{"compound": "C on N's site with added H near the interface of pseudomorphic Al0.25Ga0.75N on GaN(0001)", "system": "4.2 Å into the GaN from interface 1, the Ga face, (0001), of GaN against Al0.25Ga0.75N", "method": "DFT-HSE06", "remark": "one site in one model; not checked against measurements", "energy gain on capture of a free H atom (positive if bound) without change of the charge state 0 [eV]": 3.37, "Eb vs. free H atom (EF = EV of GaN, positive when bound) [eV]": 3.21, "H binding energy Eb (free-atom reference, positive if bound, EF at GaN midgap) [eV]": 2.54, "binding energy relative to an isolated H atom with the Fermi level at the conduction band minimum of GaN (positive = bound) [eV]": 0.94}
{"compound": "N occupying a lattice site of Si with additional H near the interface between a film of HfO2 and its Si(001) substrate", "system": "1.8 Å into the Si from interface 1, the upper (001) face of Si against HfO2", "method": "DFT-HSE06", "remark": "one site in one model; includes a wider rearrangement of the stack; the passivant doesn't stay bonded at the defect; not checked against measurements", "energy gain on capture of a free H atom (positive if bound) without change of the charge state +1 [eV]": 1.60, "energy gain on capture of a free H atom (positive if bound) without change of the charge state -1 [eV]": 1.67}
{"compound": "•In≡P2O dangling bond with an added H, near the Al2O3/InP(001) interface with In termination", "system": "0.3 Å into the InP from interface 2, the lower cation-terminated (001) face of InP against Al2O3", "method": "HISS", "remark": "one site in one model; a lower structure may be missing; a form with H as a separate proton is probably lower; not checked against measurements", "energy gain on capture of a free H atom (positive if bound) without change of the charge state 0 [eV]": 2.77}
{"compound": "C-for-O substitution with H introduced near the bixbyite In2O3(001)/amorphous Al2O3 heterointerface", "system": "0.4 Å into the amorphous Al2O3 from interface 1", "method": "DFT-r2SCAN", "remark": "one site in one model; the defect moves or rebonds away from this site; the passivant doesn't stay bonded at the defect; includes a wider rearrangement of the stack; an unsure charge correction; its depth differs with its charge; not checked against measurements", "energy gain on capture of a free H atom (positive if bound) without change of the charge state +6 [eV]": 3.29}